Calculated properties

* MnNi3 (space group I4/mmm): r2SCAN meta-GGA B_0 190 GPa
* tetragonal BeCdSi2As4 (space group I-4): r2SCAN meta-GGA volumetric mass density 4.64 g/cc, ΔE vs. competing phases 43 meV per atom
* Fe(OH)2 (space group P-3m1): HSE06+D3 theoretical min. direct gap 3.06 eV, volumetric mass density 3.67 g/cc [measured: density 3.4 g/cm³ (given as specific gravity)]
* double perovskite Sr2YSbO6: r2SCAN meta-GGA volumetric mass density 5.69 g/cc, ΔE vs. competing phases -72 meV per atom, energy of cohesion 5.67 eV/atom
* orthorhombic CrO(PO4) (space group Pnma): HSE06+D3 volume 12 Å³ per atom
* tetragonal SrMg2H6 (space group P4/mmm): r²SCAN+rVV10 shear elastic modulus 26 GPa, Young's modulus (Y) 65 GPa
* cubic Mn2Co21B6 (space group Fm-3m): r2SCAN meta-GGA shear elastic modulus 89 GPa, Young's modulus (Y) 233 GPa
* GeSi2As3 (space group C2/m): rev-vdW-DF2 net spin moment 0.0 μB per atom
* orthorhombic CaNiC2 (space group Amm2): r2SCAN meta-GGA volume 12 Å³ per atom
* rocksalt calcium polonide: r2SCAN meta-GGA theoretical E_g 1.8 eV
* VFe3Si2 (space group C2/m): r2SCAN meta-GGA maximum atomic magnetic moment μ_max 0.96 μB, magnetisation μ_0M 0.00 T, Fermi-level spin polarization magnitude 0.00 %
* hexagonal Sr3SbBO3 (space group P63/mmc): HSE06 hybrid DFT theoretical min. direct gap 3.03 eV
* monoclinic CaMnF5 (space group C2/c): r²SCAN+U net spin moment 0.0 μB per atom
* monoclinic KMn3O6 (space group C2/m): r²SCAN+U volumetric mass density 3.52 g/cc, ΔE vs. competing phases 6 meV per atom
* pyrochlore Gd2Mo2O7, (111) facet: r2SCAN meta-GGA specific surface energy 1.1 J m-2
* tetragonal CoPd8 (space group I4/mmm): r2SCAN meta-GGA maximum atomic magnetic moment μ_max 2.36 μB, magnetisation μ_0M 0.42 T, Fermi-level spin polarization magnitude 48 %, ferromagnetic stabilization energy relative to the lowest competing magnetic order 63 meV per magnetic atom